Simulation summary

| compound | system | method | remark | result |
|---|---|---|---|---|
| P vacancy near the pseudomorphic In0.5Ga0.5As/InP(001) interface | 2.3 Å deep in InP, measured from interface 1, 4-fold coordinated by In | r2SCAN meta-GGA | one site in one model; one charge is only metastable; the same calculation in HSE06 missed its lab check | defect transition level (+3/+2) above EV of In0.5Ga0.5As -0.28 eV; defect transition level (+3/+1) above EV of In0.5Ga0.5As -0.49 eV; defect transition level (+2/+1) above EV of In0.5Ga0.5As -0.70 eV; defect transition level (+1/0) above EV of In0.5Ga0.5As 0.39 eV; defect transition level (+1/-1) above EV of In0.5Ga0.5As 0.34 eV; defect transition level (0/-1) above EV of In0.5Ga0.5As 0.28 eV |
| regular As-As bond near the Al2O3/As-terminated In0.5Ga0.5As(001) interface | in In0.5Ga0.5As, 1.2 Å from the lower As-terminated In0.5Ga0.5As(001)/Al2O3 interface (no. 2) | r2SCAN meta-GGA | one site in one model; one charge is only metastable; a lower state of another sort isn't counted; includes a wider rearrangement of the stack; the same calculation in HSE06 missed its lab check | defect transition level (+1/0) above EV of In0.5Ga0.5As -0.40 eV |